First-principles data

LaYSi₂O₇ (space group C2/m, monoclinic), C2 order with 67% unlike pairs | DFT-PBEsol | energy relative to the C2 order with 100% unlike pairs 1.204 meV/atom
In₂AlGaS₄ (indium aluminum gallium sulfide) (space group P1, triclinic) | DFT-HSE06 (remark: doubtful: it includes the strain energy of another functional's geometry) | energy relative to the C2 order with 100% unlike pairs -0.517 meV/atom